DFT results

MgTaCo₄Ga₂ (No. 123), uniaxial [110] strain of +1.5% by OFR2 => D(E) averaged from about 0.2 eV below to about 0.2 eV above EF 0.493 states/eV per atom, electron spin polarization in an energy window around EF 63.50 %, largest local spin magnetic moment μ_spin 0.416 μB
ZrNb₂ReS₈ (No. 156) by vdW-DF3-opt2 => D(E) averaged from about 0.4 eV below to about 0.4 eV above EF 0.605 states/eV per atom
CsKBi₃ (No. 69) by r2SCAN meta-GGA => unit-cell parameter a 9.114 Å, lattice parameter b 11.35 Å, c 17.85 Å, theoretical density 5.749 g/cm³, mean NN distance 3.330 Å
Ta₃Ni₄ (No. 139) by r2SCAN meta-GGA => ΔHf -0.27 eV per atom
CsSnH (No. 11) by r2SCAN meta-GGA => compression modulus 12 GPa
NbMoN2 (Pmma) by GGA-PBEsol => volume 10.2 A^3/atom
InSc3N4 (R3m) by PET-OMAD-S (machine-learned potential) => volume 14.5 A^3/atom
Bi (I4/mmm) by PBEsol+SOC => D(E) averaged from about 0.2 eV below to about 0.2 eV above EF 0.645 states/eV per atom, mean carrier speed at the Fermi energy 12.43 10⁵ m/s
Ti₆CSe₂ (No. 12), biaxially strained by -3.6% in the (001) plane by SevenNet-l3i5 (machine-learned potential) => ΔE vs. the undeformed cell 21.75 meV atom⁻¹, mean in-plane stress σ∥ (positive = tensile) -6.361 GPa
SrAg₂SeTe (No. 156) by DD-PBE0 => calculated band gap Eg 1.12 eV
Ca₃Sc₃Sn₂TaO₁₄ (No. 150) by r2SCAN meta-GGA => directionally averaged hole effective mass (harmonic mean) 1.774 m_e
BaSrRhSn (No. 160) by GGA-PBEsol => D(E) averaged from about 0.2 eV below to about 0.2 eV above EF 1.058 states/eV per atom, mean carrier speed at the Fermi energy 2.911 10⁵ m/s
NbW₇ (No. 123), uniaxial [110] strain of +1.2% by r2SCAN meta-GGA => volume 16.2 A^3/atom
Cr2B (I4/mcm) by GGA-PBEsol (remark: doubtful) => k (589 nm) 3.893
WRhNi₂ (No. 139) by r2SCAN meta-GGA => theoretical density 13.42 g/cm³, mean NN distance 2.587 Å, unit-cell parameter a 3.658 Å, c 7.472 Å, average Rh-site bond length (12 nearest neighbors) 2.605 Å
Sc₄AgNi₂Zn (No. 166) by PET-OMat-S (machine-learned potential) => volume 17.7 A^3/atom
Gd₂MoO₂ (No. 139), +2% strain along the [001] axis, no transverse cell relaxation by PBEsol+DMFT => largest local d moment surviving at long times in the paramagnet 4.107 μB, maximum short-time (τ = 0) d-shell moment 4.216 μB
ZnSc₂O (No. 166) by HSE12 (remark: without LO-TO splitting) => highest optical phonon frequency at Γ 394 cm⁻¹
ordered ScLaSb₀.₇₅As₀.₂₅ (No. 38) by GGA-PBEsol => calculated band gap Eg 0.00 eV
Li2MgCl4 (Cmmm), on the lattice of Li2MgBr4 by rSCAN => directionally averaged hole effective mass (harmonic mean) 2.897 m_e
Ta₃WB₄ (No. 2) by GGA-PBEsol => volume 10.9 A^3/atom
Y₅CoPd₄ (No. 123) by HSE06 hybrid DFT => calculated band gap Eg 0.00 eV
oxammite (C₂H₁₀N₂O₅), under an applied pressure of 8 GPa by rVV10 => calculated minimum direct energy gap 3.102 eV
Hf₂TiWNi₂Si₆ (No. 8) by GGA-PBEsol => ΔHf -0.52 eV per atom